formula; case; method; remark; result
antipolar orthorhombic (Pbca) Hf0.5Zr0.5O2 doped with 12.5 cat.% Gd, charge-compensated by oxygen vacancies on 3.12% of the O sites; clamped to the polar phase's (111) plane at 0% biaxial strain, in its own lowest orientation, one quasi-random Hf14Zr14Gd4O62 cell; r2SCAN+rVV10; -; "effective number of nearest neighbors of Gd 6.8; mean interatomic distance from Gd to its bonded neighbors 2.315 Å; effective number of nearest neighbors of Hf 6.6; mean interatomic distance from Hf to its bonded neighbors 2.124 Å; effective number of nearest neighbors of Zr 6.6; mean interatomic distance from Zr to its bonded neighbors 2.142 Å"
polar Pca2₁ phase of HfO2 with 6.25 cat.% Gd and compensating vacancies on 1.56% of O sites; clamped to the polar phase's (111) plane at -2% biaxial strain, in its own lowest orientation, one quasi-random Hf30Gd2O63 cell; r2SCAN+rVV10; -; "effective number of nearest neighbors of Gd 6.4; mean interatomic distance from Gd to its bonded neighbors 2.274 Å; effective number of nearest neighbors of Hf 6.7; mean interatomic distance from Hf to its bonded neighbors 2.116 Å; effective number of nearest neighbors of O 3.4; mean interatomic distance from O to its bonded neighbors 2.120 Å"
Gd-doped rutile TiO2 with 1 Gd replacing Ti and 1 interstitial H per 16 formula units; lowest arrangement found, stress-free, space group P1; r2SCAN+rVV10; "not checked against measurements; the rutile cell can't hold a distortion that may lower it"; "effective number of neighbours coordinating gadolinium 6; maximum atomic displacement of Gd relative to its ideal position 0.27 Å; maximum atomic displacement of O relative to its ideal position 0.42 Å; ⟨H–X⟩ bond length 0.982 Å; shortest bond distance involving hydrogen 0.982 Å; effective number of neighbours coordinating hydrogen 1"